{"compound": "V₂Ru₄GaSi (vanadium ruthenium gallium silicide)", "space_group": "P4₂/mmc", "method": "MACE-MPA-0 (machine-learned potential)", "V/N [Å³/atom]": 13.4}
{"compound": "TaMoReSe₆ (tantalum molybdenum rhenium selenide)", "space_group": "Cm", "method": "HSE12", "computed minimum direct band gap [eV]": 1.603}
{"compound": "Zr₅CN₄", "space_group": "Immm", "system": "neutral Bᵢ, 30-atom cell", "method": "r2SCAN+SOC", "N(E) within ~0.4 eV of EF [states/eV per atom]": 0.279}
{"compound": "intermetallic MnRh₂Al", "space_group": "Fm3̄m", "method": "PBEsol+DMFT", "largest lasting magnetic moment of any d shell in the paramagnetic regime [Bohr magnetons]": 3.842, "largest instantaneous d-electron local moment [Bohr magnetons]": 3.966}
{"compound": "Na₅H₄F", "space_group": "R3̄m", "system": "neutral Liᵢ, 40-atom cell, from the pure elements", "method": "HSE06", "remark": "doubtful: it includes the strain energy of another functional's geometry", "ΔEf [eV]": 2.55}
{"compound": "Sc2TeSe", "space_group": "P63/mmc", "system": "(11-20) surface, 7.8 Å film", "method": "PBEsol", "workfunction [eV]": 3.46}
{"compound": "Ba₂CdAsBi (110)", "space_group": "Cmc2₁", "system": "18.3 Å film", "method": "HISS", "computed Eg [eV]": 0.92}
{"compound": "CuAuO₂ (copper gold oxide)", "space_group": "P6₃/mmc", "system": "(101̄0) facet, 7.7 Å film", "method": "PBEsol", "workfunction [eV]": 5.87}
{"compound": "PdGeS₂Te", "space_group": "C2/m", "method": "mBEEF", "remark": "doubtful", "hole effective mass (harmonic mean over directions) [m₀]": 0.798}
{"compound": "K2PdNiH6", "space_group": "P-3m1", "system": "(11-20) surface, 5.6 Å film", "method": "HSE06", "computed Eg [eV]": 0.83}
{"compound": "TlInF₃ (thallium indium fluoride)", "space_group": "C2/m", "system": "(110) facet, 16.7 Å film", "method": "vdW-DF3-opt1", "ionization energy [eV]": 5.92}
{"compound": "V4GaGe", "space_group": "P4/mmm", "method": "LDA", "N(E) within ~0.4 eV of EF [states/eV per atom]": 0.805}
{"compound": "intermetallic SrZr₂Pt₂", "space_group": "I4/mmm", "system": "neutral Zrᵢ, 25-atom cell, from the pure elements", "method": "r²SCAN", "ΔEf [eV]": 2.66}
{"compound": "Sr₃Ta₂TiO₉ (strontium tantalum titanium oxide)", "space_group": "P3̄m1", "system": "neutral Vac_Ta, 30-atom cell, from the pure elements", "method": "HSE06", "remark": "doubtful: it includes the strain energy of another functional's geometry", "ΔEf [eV]": 4.92}
{"compound": "Ca4Ir", "space_group": "I41/amd", "system": "(001) surface, 4.0 Å film", "method": "HSE06", "remark": "doubtful: it includes the strain energy of another functional's geometry", "surface energy [J/m^2]": 0.44}
{"compound": "intermetallic TiRu₃RhAl₃", "space_group": "P4mm", "method": "SG4", "remark": "doubtful", "N(E) within ~0.2 eV of EF [states/eV per atom]": 0.594}
{"compound": "Rb₄Hg₂O (rubidium mercury oxide)", "space_group": "C2/m", "system": "(110) facet, 8.2 Å film", "method": "LDA", "N(E) within ~0.2 eV of EF [states/eV per atom]": 0.502}
{"compound": "RaCd₂P₂ (radium cadmium phosphide)", "space_group": "P3̄m1", "system": "(112̄0) facet, 6.6 Å film", "method": "BEEF-vdW", "computed Eg [eV]": 0.42}
{"compound": "PdNiCs₂C₄N₄Br₂", "space_group": "I4/mmm", "method": "PBEsol", "bulk modulus B [GPa]": 36}
{"compound": "SnZr₄PN₂", "space_group": "P6̄m2", "system": "neutral Oᵢ, 32-atom cell", "method": "r2SCAN+D3(BJ)", "N(E) within ~0.4 eV of EF [states/eV per atom]": 0.329}
{"compound": "intermetallic ZrCd (100)", "space_group": "P4/nmm", "system": "9.2 Å film", "method": "r²SCAN", "workfunction [eV]": 3.46}
{"compound": "Hf2IrAl3", "space_group": "P63/mmc", "system": "neutral Al-on-Ir antisite, 36-atom cell, from the pure elements", "method": "HSE06", "remark": "doubtful: it includes the strain energy of another functional's geometry", "ΔEf [eV]": 1.90}
{"compound": "Ba₃Ge₂Te₆", "space_group": "I4/mmm", "system": "neutral Nᵢ, 33-atom cell", "method": "PBEsol", "remark": "doubtful: the average over energy may be far from the value at the Fermi level itself, and can even change the other way", "N(E) within ~0.4 eV of EF [states/eV per atom]": 0.326}
{"compound": "Sc₈Te (scandium telluride)", "space_group": "P6̄2m", "system": "(101̄0) facet, 21.7 Å film", "method": "r2SCAN+SOC", "N(E) within ~0.2 eV of EF [states/eV per atom]": 1.144}
{"compound": "Cd₂HgZn₃S₆ (cadmium mercury zinc sulfide)", "space_group": "P3m1", "system": "neutral Liᵢ, 36-atom cell", "method": "r2SCAN+D4", "computed widest gap in the density of states around EF [eV]": 1.407, "computed occupied-unoccupied gap [eV]": 0.000}
{"compound": "intermetallic TiTaWRu (110)", "space_group": "P4mm", "system": "4.4 Å film", "method": "r²SCAN", "workfunction [eV]": 4.55}
{"compound": "HfSeTe", "space_group": "Pm", "system": "isolated sheet, 2 layers", "method": "rVV10", "N(E) within ~0.2 eV of EF [states/eV per atom]": 0.138}
{"compound": "intermetallic Zr₆CoIn₂", "space_group": "P6̄2m", "system": "Sc_Zr (13-fold site), 1 in 18", "method": "r²SCAN", "substitution energy [eV]": -0.16}
{"compound": "intermetallic MnFePtNi₃ (110)", "space_group": "P4mm", "system": "7.4 Å film", "method": "SOGGA", "net magnetic moment μ [μB/atom]": 1.46}
{"compound": "MnPd₆Sb (manganese palladium antimonide)", "space_group": "P4/mmm", "method": "TASK", "N(E) within ~0.4 eV of EF [states/eV per atom]": 0.564, "spin polarization near EF [%]": -1.70, "maximum spin magnetic moment on a single atom [Bohr magnetons]": 4.356}
{"compound": "SnGeSi₄", "space_group": "P3̄m1", "system": "neutral Vac_Si (site 3 of 4), 36-atom cell, from the pure elements", "method": "optB86b-vdW", "remark": "doubtful: it includes the strain energy of another functional's geometry", "ΔEf [eV]": 2.43}
{"compound": "MgY₂F₈ (magnesium yttrium fluoride)", "space_group": "C2/m", "system": "(010) facet, 10.5 Å film", "method": "r2SCAN+D3(BJ)+SOC", "remark": "doubtful: it includes the strain energy of another functional's geometry", "surface energy [J/m^2]": 0.86}